DFT results

## MoIr on an AlN(0001) substrate
r2SCAN with HSE06 band edges results
remark: this method failed its lab check
φ$_{Bn}$: 3.17 eV
φ$_{Bp}$: 2.43 eV